Calculations on GeC in F-43m (on the lattice of SiC) with GGA-PBEsol yield a calculated band gap of 1.45 eV.
Calculations on GaAlN₂ in P3m1 (-1% uniaxial strain along [11-20]) with GW (G₀W₀@PBEsol) yield a calculated band gap of 4.29 eV.
Calculations on Te in Pm-3m (+3% shear strain between [110] and [001]) with GGA-PBEsol yield an energy relative to the unstrained cell of 0.177 meV/atom and a shear stress of 0.120 GPa.
Calculations on AlB2-type TiB2 in P6/mmm with SCAN yield a density of states within about 0.2 eV of the Fermi level of 0.126 states/eV per atom.